Computed values

MnCoFe2Pd6Ni6 (No. 107) by r²SCAN => ΔH_f -0.11 eV/atom